## Nb(110) with 3.3×10¹⁴ cm⁻² Cl adsorbed on the terrace, etch step *NbCl3 + *Cl → NbCl4(g) (the Nb is an adatom, and takes Cl from the terrace), 1.23 nm^2 surface supercell
r2SCAN+rVV10 results
remark: the saddle may be that of another motion
niobium-chlorine distance in the transition-state geometry, for the bond that forms: 3.96 Å
lower bound on the imaginary frequency of the transition state: 85 cm-1